Simulation summary

rVV10 run on triclinic NbMo3Se7Te [P1], tungsten-for-molybdenum substitution (next to 5 Se and 1 Te), 1 of 6 replaced finished: DOS near E_F (about ±0.4 eV) = 0.415 states/eV per atom